compound  case  method  remark  result
anatase-phase TiO2 with 1 Pb substituted for Ti and 2 H inserted interstitially in a cell of 16 formula units  lowest arrangement found, stress-free, space group C2, the ideal anatase cell's axes a ≤ b  LDA  not checked against measurements; includes local shifts around the defects  mean polar displacement Δ_Ti along a 0.020 Å; average Ti polar off-centering along b 0.020 Å; mean Ti polar displacement ⟨uc⟩ 0.000 Å; P_ionic from formal oxidation states 2.4 μC/cm2
carbon dangling bond (three silicon neighbors) with added hydrogen near the interface between SiO2 and the polar faces of 4H-SiC (model 4)  0.9 Å into the 4H-SiC from interface 2, the C face, (000-1), of 4H-SiC against SiO2  r²SCAN  one site in one model; shallow levels aren't counted; a lower structure may be missing  stable charge state q for all Fermi levels in the 4H-SiC gap 0.00 e